At the r²SCAN+rVV10 level, AlMeCl2 adsorbed on fluorinated α-Al2O3(0001), with 15.3 bridging F per nm² (molecular adsorption, coverage 0.73 nm⁻²) shows a d_min(Al_ads···F_surf), nonbonded of 2.75 Å, a largest Al-Cl bond length change upon adsorption of 0.009 Å, a largest C-H bond length change upon adsorption of 0.001 Å and a largest Al-C bond length change upon adsorption of 0.001 Å.